First-principles data

rutile TiO2 with 3 B substituting for Ti and 1 B interstitial per 16 formula units, lowest arrangement found, stress-free, space group P1, the ideal rutile cell's axes a ≤ b, single domain at 0 K and fixed strain
functional: DFT-LDA
remark: the same calculation in r2SCAN+rVV10 missed its lab check; the rutile cell can't hold a distortion that may lower it; the cell is polar, so this may be a frozen ferroelectric's response; undoped rutile TiO2 comes out much too soft
relative permittivity ε_r in the b direction from the D–E chord between ±1 MV/cm: 56.6
induced polarisation along the b axis at 1 MV/cm, in the stiffer sense: 4.76 μC/cm²
energy-storage density W at E = 1 MV/cm (E ∥ b, stiffer polarity): 2.32 J/cm³
induced polarisation along the b axis at 1 MV/cm (softer polarity): 5.09 μC/cm²
energy storage density at 1 MV/cm along b, in the softer direction: 2.54 J/cm³

perovskite-phase SrZrO3 with Sc occupying 1 of the Zr sites and F occupying 1 of the O sites in 8 formula units, lowest arrangement found, stress-free, space group P1, pseudocubic axes a ≤ b ≤ c, single domain at 0 K and fixed strain
functional: DFT-LDA
remark: not checked against measurements
effective dielectric constant along the a axis over a ±1 MV/cm field range: 31.8
field-induced polarization along a at 1 MV/cm (stiffer sense): 2.72 μC/cm²
volumetric energy density on charging to 1 MV cm⁻¹ in the dielectrically stiffer sense along a: 1.37 J/cm³
change in a-axis polarization from 0 to 1 MV/cm for the field polarity with the larger response: 2.73 μC/cm²
energy-storage density W at E = 1 MV/cm (E ∥ a, softer sense): 1.38 J/cm³

perovskite BaZrO3 supercell of 8 formula units with 1 Ba vacancy and 1 O vacancy, lowest arrangement found, stress-free, space group Amm2, pseudocubic axes a ≤ b ≤ c, single domain at 0 K and fixed strain
functional: r²SCAN+rVV10 with PBEsol's Born charges and ε∞
remark: not checked against measurements
dielectric constant along c between fields of ±1 MV/cm: 36.0
change in c-axis polarization from 0 to 1 MV/cm: 3.10 μC/cm²
stored energy density at 1 MV/cm along the c axis: 1.54 J/cm³

perovskite GdScO3, (110) film at -2% biaxial strain, space group Pnma, pseudocubic axes a ≤ b, single domain at 0 K and fixed strain
functional: r²SCAN+rVV10 with PBEsol's Born charges and ε∞
remark: not checked against measurements
out-of-plane dielectric constant between fields of ±1 MV/cm: 21.8
out-of-plane induced polarization at 1 MV/cm: 1.84 μC/cm²
ESD (1 MV/cm, field normal to film): 0.91 J/cm³

perovskite-phase SrTiO3 with Ca occupying 6 of the Sr sites and Hf occupying 6 of the Ti sites in 8 formula units, one quasi-random cell, stress-free, space group P1, pseudocubic axes a ≤ b ≤ c, single domain at 0 K and fixed strain
functional: r²SCAN+rVV10 with PBEsol's Born charges and ε∞
remark: not checked against measurements; the perovskite cell's tilts and polarity may come from its cation order; the cell is polar, so this may be a frozen ferroelectric's response; omits the quantum motion that keeps real SrTiO3 non-polar
effective dielectric constant along the a axis over a ±1 MV/cm field range: 45.1
field-induced polarization along a at 1 MV/cm (stiffer sense): 3.80 μC/cm²
volumetric energy density on charging to 1 MV cm⁻¹ in the dielectrically stiffer sense along a: 1.88 J/cm³
change in a-axis polarization from 0 to 1 MV/cm for the field polarity with the larger response: 4.01 μC/cm²
energy-storage density W at E = 1 MV/cm (E ∥ a, softer sense): 2.01 J/cm³

rutile TiO2 with 2 Ti replaced by Sc and 1 by W in a supercell of 16 formula units, lowest arrangement found, stress-free, space group Cm, the ideal rutile cell's axes a ≤ b, single domain at 0 K and fixed strain
functional: r²SCAN+rVV10 with PBEsol's Born charges and ε∞
remark: this method missed its lab check; the rutile cell can't hold a distortion that may lower it; functionals disagree on how polar it is; the cell is polar, so this may be a frozen ferroelectric's response; undoped rutile TiO2 comes out much too soft
relative permittivity ε_r in the b direction from the D–E chord between ±1 MV/cm: 171
induced polarisation along the b axis at 1 MV/cm, in the stiffer sense: 14.40 μC/cm²
energy-storage density W at E = 1 MV/cm (E ∥ b, stiffer polarity): 5.67 J/cm³
induced polarisation along the b axis at 1 MV/cm (softer polarity): 15.64 μC/cm²
energy storage density at 1 MV/cm along b, in the softer direction: 6.17 J/cm³

Ruddlesden-Popper phase Sr5Ti4O13 with 2 La-for-Sr and 2 Na-for-Sr substitutions per 2 formula units, lowest arrangement found, stress-free, space group P1, the ideal Ruddlesden-Popper cell's axes a ≤ b, single domain at 0 K and fixed strain
functional: r²SCAN+rVV10 with PBEsol's Born charges and ε∞
remark: this method missed its lab check; its symmetry isn't settled
relative permittivity ε_r in the b direction from the D–E chord between ±1 MV/cm: 109
induced polarisation along the b axis at 1 MV/cm, in the stiffer sense: 9.37 μC/cm²
energy-storage density W at E = 1 MV/cm (E ∥ b, stiffer polarity): 4.26 J/cm³

RP-structured Sr4Hf3O10, (001) film at 0% biaxial strain, space group P21/c, the ideal Ruddlesden-Popper cell's axes a ≤ b, single domain at 0 K and fixed strain
functional: DFT-LDA
remark: not checked against measurements; the Ruddlesden-Popper cell can't hold tilts that may lower it
out-of-plane dielectric constant between fields of ±1 MV/cm: 19.2
out-of-plane induced polarization at 1 MV/cm: 1.61 μC/cm²
ESD (1 MV/cm, field normal to film): 0.81 J/cm³